When a C atom (in C5HF6O2; bonded to O and 2 C, and to O of the surface) of reacted hexafluoroacetylacetone (enol) (split into C5HF6O2 (on Hf and O) and H (on O)) on bare, unpassivated (001) surface of the monoclinic polymorph of HfO2 (surface coverage 0.95 nm⁻²) is calculated with r²SCAN+rVV10 (remark: the surface is metastable, as it has a lower form; other products may be lower), the bonded C–O distance is 1.42 Å, the C-C bond length (min) is 1.51 Å, the longest C–C bond length is 1.56 Å, the d(C–O_surf) is 1.38 Å and the vertical position with respect to the top non-H surface atom prior to adsorption is 1.1 Å.